Simulation summary

Task: estimate the r2SCAN meta-GGA result for CaAu4Al (space group Cmcm).
Answer: electrons per atom (filled shells, Au 5d) 9.7, band centre from the Fermi level (filled shells, Au 5d) -4.77 eV, electrons per atom (filled shells, Al 3p) 2.5 and band centre from the Fermi level (filled shells, Al 3p) -3.91 eV